First-principles data

According to HSE, Sn substituting for Sb in Sr2Rh5Sb4 in Fmmm (1 in 12) (remark: doubtful: it includes the strain energy of another functional's geometry) has a ΔE_sub of 0.1 eV. At the GGA-PBEsol level, Au3Ag2In in P2/m (remark: without LO-TO splitting) shows a highest phonon wavenumber at q = 0 (without LO–TO splitting) of 156 cm⁻¹. At the r²SCAN+SOC level, mitrofanovite Pt3Te4 shows a near-Fermi-level density of states (DOS, window half-width ≈ 0.4 eV) of 0.335 states/eV per atom. According to MACE-MPA-0+D3(BJ) (machine-learned potential), Lu2ScCuO6 in P-1 has a bulk modulus B of 173 GPa.